Computed values

With PBEsol, we obtain for W4GaTe4Se4 (F-43m) a volume of 23 Å³ per atom.

With r²SCAN, we obtain for tetragonal LaVO4 (I41/amd) (+2% uniaxial strain along [100]) (remark: doubtful) a hole mass (harmonic mean over directions) of 1.550 m_e.

Calculations on V₂MoO₈ (Cmm2, #35) (ε_[100] = -1.5%, uniaxial) with TASK yield a computed band gap of 1.5 eV.

With r²SCAN, we obtain for La₂AuHgSi₂ (P6̄m2, #187) an energy of formation of -0.8 eV per atom.

With r²SCAN, we obtain for Ba₂Ru₂AsPF₂ (Imma, #74) (+4.5% shear deformation between [100] and [001]) an energy relative to the unstrained cell of 4.881 meV/atom and a shear stress of 1.736 GPa.

With PET-OMat-S (machine-learned potential), we obtain for W₄IrPt₃ (Fmm2, #42) (ε_[010] = -1.6%, uniaxial) an energy relative to the unstrained cell of 6.155 meV/atom and a uniaxial stress, positive in tension of -8.013 GPa.

With MACE-MPA-0 (machine-learned potential), we obtain for HfTiAg (I4mm, #107) a shear modulus (Hill average) of 45.61 GPa, a Young's modulus (Hill average) of 120.0 GPa, an elastic constant C11 of 189.4 GPa, an elastic constant C12 of 43.48 GPa, an elastic constant C13 of 93.60 GPa and an elastic constant C33 of 133.0 GPa.

With PBEsol, we obtain for CsRbPtH₄ (I4̄m2, #119) a volume of 22 Å³ per atom.